Simulation summary

Calculations on GeH4 adsorbed on amorphous Al2O3 with 7.2 OH per nm² (coverage 0.90 per nm², intact) with r²SCAN+rVV10 (remark: not checked against measurements; one small patch, and a learned potential made the glass; the surface is metastable, as it has a lower form) yield an adsorption energy E_ads (negative = exothermic) of -0.40 eV.
Calculations on Hf(NEtMe)4 adsorbed on amorphous SiO2 with 4.1 F per nm² (molecular adsorbate, areal density 0.69 nm⁻²) with rev-vdW-DF2//r²SCAN+rVV10 (remark: not checked against measurements; one small patch, and a learned potential made the glass; the surface is metastable, as it has a lower form) yield an adsorption energy E_ads (negative = exothermic) of -1.17 eV.
With rev-vdW-DF2//r²SCAN+rVV10, we obtain for Pt(MeCp)Me3 adsorbed on hydroxylated monoclinic ZrO2(-111), with 4.5 bridging OH per nm² (coverage 0.75 per nm², intact) (remark: not checked against measurements) an adsorption energy E_ads (negative = exothermic) of -0.76 eV.
With ωB97M-V//r²SCAN+rVV10, we obtain for BF₃ adsorbed on H-terminated Si(111), with one H on each top Si atom (molecular adsorbate, areal density 0.87 nm⁻²) (remark: not checked against measurements) an adsorption energy E_ads (negative = exothermic) of -0.17 eV.
With rev-vdW-DF2, we obtain for Co(CH₂CHCH₂)(CO)₃ adsorbed on the Co(0001) surface (remark: this method missed its lab check) an E_ads (negative if bound) of -2.53 eV and a formation energy ΔEf with respect to solid cobalt and gaseous CH₄, H₂O and H₂ of 6.52 eV.
With HSE06-D3//r²SCAN+rVV10, we obtain for SiMe3(OMe) adsorbed on fluorinated monoclinic HfO2(-111), with 18.3 F per nm² (molecular adsorbate, areal density 0.76 nm⁻²) (remark: not checked against measurements; the surface is metastable, as it has a lower form; a bond of the surface opens) an adsorption energy E_ads (negative = exothermic) of -1.27 eV.
With rev-vdW-DF2, we obtain for BHI₂ adsorbed on the Mo(110) surface (remark: this method missed its lab check; some starts fell apart, so it may be short-lived) an E_ads (negative if bound) of -1.40 eV and an E_f [HI(g)/BH₃(g)/H₂(g) reference] of -2.67 eV.
Calculations on GaEt3 adsorbed on Si0.5Ge0.5(100), with OH on each dimer's Si and H on its Ge, on alternate sides of the row (coverage 0.82 per nm², intact) with RPBE-D3//r²SCAN+rVV10 (remark: not checked against measurements; one random arrangement of the alloy) yield an adsorption energy E_ads (negative = exothermic) of -0.90 eV.
Calculations on AlMe2Cl adsorbed on β-Si3N4(0001) with 6.0 NH2 and 6.0 NH per nm² (coverage 0.67 per nm², intact) with RPBE-D3//r²SCAN+rVV10 (remark: not checked against measurements; counts from the monomer, though the vapour can be largely dimers) yield an adsorption energy E_ads (negative = exothermic) of -1.65 eV.
Calculations on CO/H(1 ML, fcc)/Ru(0001) (molecular adsorbate, areal density 0.99 nm⁻²) with rev-vdW-DF2 (remark: not checked against measurements) yield an adsorption energy E_ads (negative = exothermic) of -0.79 eV.
With r²SCAN+rVV10, we obtain for HF adsorbed on H-terminated 4H-SiC(0001), with one H on each top Si atom (molecular adsorbate, areal density 1.02 nm⁻²) (remark: not checked against measurements) an adsorption energy E_ads (negative = exothermic) of -0.11 eV.
With rev-vdW-DF2//r²SCAN+rVV10, we obtain for Si₂H₆ adsorbed at the hydroxylated (001) surface of anatase TiO₂, with a terminal OH density of 4.7 nm⁻² (molecular adsorbate, areal density 0.78 nm⁻²) (remark: not checked against measurements; the real surface's reconstruction is left out; at best metastable, as a reacted form is lower in r2SCAN+rVV10) an adsorption energy E_ads (negative = exothermic) of -0.33 eV.
Calculations on HCl adsorbed on bare Ge(100), with buckled dimers (p(2×2)) (coverage 0.78 per nm², intact) with r²SCAN+rVV10 (remark: this method missed its lab check; at best metastable, as a reacted form is lower in r2SCAN+rVV10) yield an adsorption energy E_ads (negative = exothermic) of -0.41 eV.
Calculations on CH3C(CH2)NC(CH3)NC(CH3)CH3 adsorbed on Ni-terminated δ-Ni2Si(100) (axes b < a < c) with RPBE//rev-vdW-DF2 (remark: the same calculation in rev-vdW-DF2 missed its lab check) yield an E_ads (negative if bound) of -0.73 eV and an E_f [CH₄(g)/NH₃(g)/H₂(g) reference] of 9.78 eV.
With RPBE//rev-vdW-DF2, we obtain for Cl-precovered Rh(111) (7.0 Cl per nm²) with adsorbed CH₃OH (surface cell area 1.01 nm²) (remark: the same calculation in rev-vdW-DF2 missed its lab check on clean surfaces) an E_ads (negative if bound) of 0.41 eV and a ΔΔE_ads vs. clean surface (positive = weaker binding) of 0.44 eV.
With RPBE//rev-vdW-DF2, we obtain for EtCpH adsorbed on Si-terminated IrSi(011) (axes b < a < c) (EtCpH: 1-ethylcyclopentadiene) (remark: the same calculation in rev-vdW-DF2 missed its lab check) an E_ads (negative if bound) of -0.51 eV and a reaction energy of formation from gaseous CH₄ and gaseous H₂ of 7.44 eV.
With rev-vdW-DF2, we obtain for SiI₂(ads) on Si-terminated MoSi₂(112), tetragonal phase (remark: this method missed its lab check; a pose with a barely broken bond is lower; some starts fell apart, so it may be short-lived) an E_ads (negative if bound) of -2.40 eV and an E_f [HI(g)/SiH₄(g)/H₂(g) reference] of -2.49 eV.
With RPBE//rev-vdW-DF2, we obtain for HCl adsorbed on Cu(111) (remark: the same calculation in rev-vdW-DF2 missed its lab check) an E_ads (negative if bound) of 0.05 eV.
With optB88-vdW, we obtain for MoCl₅ adsorbate on a clean TiSi₂(001) substrate (C54 phase) (molecular adsorbate, areal density 0.64 nm⁻²) (remark: not checked against measurements; the thin slab distorts; the surface is metastable, as it has a lower form; at best metastable, as a reacted form is lower in r2SCAN+rVV10) an adsorption energy E_ads (negative = exothermic) of -7.06 eV.
With RPBE-D3//r²SCAN+rVV10, we obtain for Si(nPr)(OMe)3 adsorbed on amorphous Si2N2O with 1.7 NH2, 3.4 OH and 3.4 NH per nm² (coverage 0.85 per nm², intact) (remark: not checked against measurements; one small patch, and a learned potential made the glass; the surface is metastable, as it has a lower form) an adsorption energy E_ads (negative = exothermic) of -0.90 eV.